[r2SCAN with spin–orbit coupling] orthorhombic NaCdVO4 [Cmcm], positive charge carriers (holes): Seebeck coefficient at 300 K (doping 1e+18 per cm³) = 569 μV/K, Seebeck coefficient at 300 K (doping 1e+19 per cm³) = 373 μV/K, Seebeck coefficient at 300 K (doping 1e+20 per cm³) = 194 μV/K, Seebeck coefficient at 300 K (doping 1e+21 per cm³) = 113 μV/K
[r²SCAN] Ba2CuTeO6 [I4/mmm], at 300 K: frequency below which heat is carried in 100 nm grains (50%) = 97 cm-1, frequency below which heat is carried in 100 nm grains (90%) = 335 cm-1
[r²SCAN] cubic CeOs4P12 [Im-3] (remark: may be too low, without LO-TO splitting): highest phonon frequency = 510 cm-1
[r²SCAN] trigonal BaGeTeO6 [P312]: refractive indices for light polarised (across c) = 1.839, refractive indices for light polarised (along c) = 1.725
[r²SCAN] cubic ordered AlSb0.25As0.75 [P-43m]: rms displacement along one axis (Al, 0 K) = 5.2 pm, rms displacement along one axis (Al, 300 K) = 9.3 pm, rms displacement along one axis (As, 0 K) = 4.1 pm, rms displacement along one axis (As, 300 K) = 8.7 pm, rms displacement along one axis (Sb, 0 K) = 3.8 pm, rms displacement along one axis (Sb, 300 K) = 8.8 pm
[r2SCAN with spin–orbit coupling] C4H6ClCuN10 [P2/c], electrons (remark: The undoped crystal's own electrons and holes change the coefficient by 10 μV/K or more up to 10¹⁸ per cm³ at 300 K, up to 10²⁰ at 600 K and up to 10²¹ at 900 K, and the second set's often at heavier doping and lower temperature too. Those values, of which some even have their sign reversed, hang on the gap, and on giving electrons and holes the same relaxation time. r2SCAN usually makes a gap too narrow. HSE06 gives these bands a gap of 1.34 eV; The electrons are so heavy that they may hop rather than move in bands, which the calculation assumes): Seebeck coefficient at 900 K (doping 1e+18 per cm³) = 177 μV/K, Seebeck coefficient at 900 K (doping 1e+19 per cm³) = 171 μV/K, Seebeck coefficient at 900 K (doping 1e+20 per cm³) = 96 μV/K, Seebeck coefficient at 900 K (doping 1e+21 per cm³) = -121 μV/K
[r²SCAN] rhombohedral LiSr3Be3(BO3)3F4 [R3m], at T = 300 K: lattice thermal conductivity within one 100 nm grain (a) = 1.7 W/(m K), lattice thermal conductivity within one 100 nm grain (b) = 1.7 W/(m K), lattice thermal conductivity within one 100 nm grain (c) = 1.4 W/(m K)
[r2SCAN+U and HSE06] tetragonal ErCrO4 [I4122] (remark: signs depend on the cell's orientation): piezoelectric stress coefficient (e14) = -0.14 C/m²
[r2SCAN with spin–orbit coupling] half-Heusler ZrNiSn [F-43m], electrons (remark: The undoped crystal's own electrons and holes change the coefficient by 10 μV/K or more up to 10¹⁸ per cm³ at 600 K and up to 10¹⁹ at 900 K, and the second set's often at heavier doping and lower temperature too. Those values hang on the gap, and on giving electrons and holes the same relaxation time. HSE06 gives these bands a gap of 0.58 eV): Seebeck coefficient at 600 K (doping 1e+18 per cm³) = -440 μV/K, Seebeck coefficient at 600 K (doping 1e+19 per cm³) = -449 μV/K, Seebeck coefficient at 600 K (doping 1e+20 per cm³) = -259 μV/K, Seebeck coefficient at 600 K (doping 1e+21 per cm³) = -95 μV/K
[r²SCAN] monoclinic PbO2 [C2/m], at T = 600 K: median speed (heat carriers along the worst direction) = 1.2 km/s, median lifetime (heat carriers along the worst direction) = 8.6 ps
[r²SCAN] monoclinic YAl3N4 [Cm] (remark: signs depend on the cell's orientation): piezoelectric stress coefficient (e31) = -0.84 C/m², piezoelectric stress coefficient (e32) = 0.34 C/m², piezoelectric stress coefficient (e33) = -0.16 C/m², piezoelectric stress coefficient (e35) = -0.05 C/m²
[r2SCAN with spin–orbit coupling] LaYCrN4 [P21/m], holes: Seebeck coefficient at 900 K (doping 1e+18 per cm³) = 728 μV/K, Seebeck coefficient at 900 K (doping 1e+19 per cm³) = 530 μV/K, Seebeck coefficient at 900 K (doping 1e+20 per cm³) = 333 μV/K, Seebeck coefficient at 900 K (doping 1e+21 per cm³) = 140 μV/K
[r2SCAN+rVV10] orthorhombic AgNO2 [Imm2]: computed least direct gap = 1.78 eV
[r2SCAN+U and PBEsol+U] orthorhombic MnPt3O6 [Cmmm]: static dielectric constant = 18
[r2SCAN with spin–orbit coupling] NbRhSi [Pnma] (remark: The undoped crystal's own electrons and holes change the coefficient by 10 μV/K or more up to 10²¹ per cm³ at 300 K, up to 10²¹ at 600 K and up to 10²¹ at 900 K, and the second set's often at heavier doping and lower temperature too. Those values hang on the overlap, and on giving electrons and holes the same relaxation time. HSE06 gives these bands no gap): undoped Seebeck coefficient with scattering by density of states (300 K) = 3 μV/K, undoped Seebeck coefficient with scattering by density of states (600 K) = -5 μV/K, undoped Seebeck coefficient with scattering by density of states (900 K) = -7 μV/K
[HSE06 with spin–orbit coupling] elpasolite Rb2KGaF6 [Fm-3m], positive charge carriers (holes) (remark: The holes are so heavy that they may hop rather than move in bands, which the calculation assumes): Seebeck coefficient at 300 K (doping 1e+18 per cm³) = 852 μV/K, Seebeck coefficient at 300 K (doping 1e+19 per cm³) = 654 μV/K, Seebeck coefficient at 300 K (doping 1e+20 per cm³) = 455 μV/K, Seebeck coefficient at 300 K (doping 1e+21 per cm³) = 257 μV/K
[r2SCAN with spin–orbit coupling] C4H14O6P2Sn [P21/c], electrons: Seebeck coefficient at 300 K (doping 1e+18 per cm³) = -620 μV/K, Seebeck coefficient at 300 K (doping 1e+19 per cm³) = -422 μV/K, Seebeck coefficient at 300 K (doping 1e+20 per cm³) = -232 μV/K, Seebeck coefficient at 300 K (doping 1e+21 per cm³) = -82 μV/K
[r2SCAN+rVV10] NpCl3 [P63/m]: nearest neighbours (Np–Cl) = 2.90 Å
[r²SCAN] tetragonal BaNiSn3 [I4mm]: vibrational free energy (50 K) = 20 meV/atom, vibrational free energy (100 K) = 14 meV/atom, vibrational free energy (200 K) = -13 meV/atom, vibrational free energy (298 K) = -52 meV/atom, vibrational free energy (600 K) = -214 meV/atom, vibrational free energy (1000 K) = -490 meV/atom
[r²SCAN] Ca2Sn3O8 [P63mc], at 300 K: lattice thermal conductivity (a) = 7.5 W/(m K), lattice thermal conductivity (b) = 7.5 W/(m K), lattice thermal conductivity (c) = 4.4 W/(m K)
[r²SCAN] MgRu2O6 [P42/mnm], at 300 K: cubic forces at classical thermal displacements percent of harmonic = 15, four phonon percent of heat carrying phonons scattering = 3, tunnelling percent of conductivity = 2
[r²SCAN] CdZn4O5 [I-4m2], at 300 K: frequency below which heat is carried in 100 nm grains (50%) = 93 cm-1, frequency below which heat is carried in 100 nm grains (90%) = 183 cm-1
[r2SCAN with spin–orbit coupling] tetragonal Ba2MgF6 [I4/mmm], positive charge carriers (holes) (remark: The holes are so heavy that they may hop rather than move in bands, which the calculation assumes): Seebeck coefficient at 900 K (doping 1e+18 per cm³) = 886 μV/K, Seebeck coefficient at 900 K (doping 1e+19 per cm³) = 688 μV/K, Seebeck coefficient at 900 K (doping 1e+20 per cm³) = 489 μV/K, Seebeck coefficient at 900 K (doping 1e+21 per cm³) = 289 μV/K
[r2SCAN+U] monoclinic Y2CoPdO6 [P21/c], at T = 600 K: frequency below which heat is carried (50%) = 67 cm-1, frequency below which heat is carried (90%) = 233 cm-1